First-principles data

According to DFT-LDA, cubic Laves phase ScNi2 (under 5 GPa pressure) has a density of states within about 0.2 eV of the Fermi level of 0.640 states/eV per atom. According to r2SCAN meta-GGA, Ru3Ni5 (Cmmm) has a density of states within about 0.2 eV of the Fermi level of 1.477 states/eV per atom. According to rVV10, Sn2Te3 (#166) (under biaxial strain of +3% in the (0001) plane) has a lattice constant a of 4.485 Å, a lattice constant c of 58.67 Å, a density of 6.048 g/cm³, a mean distance to the nearest neighbour of 3.070 Å, a shortest distance from Sn to its first shell of neighbours of 3.030 Å and a longest distance from Sn to its first shell of neighbours of 3.417 Å. According to PET-OMAD-S (machine-learned potential), KAl6 (Pm-3m) (remark: without LO-TO splitting) has a top optical phonon of 518 cm⁻¹. According to HSE06 hybrid DFT, WV2O6 (#5) (remark: not the ground state; doubtful: it includes the strain energy of another functional's geometry) has an energy of formation of -2.29 eV per atom. At the HSE06+D3 level, CTe2 (#60) (under biaxial strain of +1.2% in the (001) plane) shows a volume of 39.3 Å³ per atom. At the DFT (PBEsol) level, Fe2Co2Pt5Au3 (#8) shows a mean distance from the Pt site to its 12 nearest neighbours of 2.732 Å. According to TM, Fe2Mn (#164) has a volume of 10.9 Å³ per atom. According to HSE06+BSE, YbOCl (#166) has a binding energy of the lowest direct exciton of 0.944 eV, an energy of the lowest bright exciton of 5.832 eV and a refractive index at 589 nm with excitons of 1.982. At the SevenNet-l3i5 (machine-learned potential) level, Ni2HfGe2 (#139) shows a bulk modulus of 159 GPa. At the PET-OMat-S (machine-learned potential) level, Ni2Cu2Zn (R-3m) shows an energy of formation of 0.00 eV per atom. According to PET-OMAD-S (machine-learned potential), ZnPb3S4 (#166) has a shear modulus (Hill average) of 11.65 GPa, a Young's modulus (Hill average) of 32.83 GPa, an elastic constant C11 of 65.12 GPa, an elastic constant C12 of 60.34 GPa, an elastic constant C13 of 48.96 GPa and an elastic constant C33 of 102.3 GPa.